DFT results

With transition-state theory with Eckart tunneling on r²SCAN-D4//ωB97X-D3(BJ), we obtain for the gas-phase reaction HfCp2Cl2 + Si(OH)(NH2)3 → Hf(OSi(NH2)3)CpCl2 + CpH (second reactant: a molecular model of a silanol on nitride; surface modeled: silicon nitride) (remark: not checked against measurements; another of the model's groups binds in the highest saddle, which may lie too low) a log₁₀ of the rate coefficient in cm³ molecule⁻¹ s⁻¹ at 100 °C in the high-pressure limit of -19.8, a log₁₀ of the rate coefficient in cm³ molecule⁻¹ s⁻¹ at 200 °C in the high-pressure limit of -19.3, a log₁₀ of the rate coefficient in cm³ molecule⁻¹ s⁻¹ at 300 °C in the high-pressure limit of -18.9 and a log₁₀ of the rate coefficient in cm³ molecule⁻¹ s⁻¹ at 400 °C in the high-pressure limit of -18.7.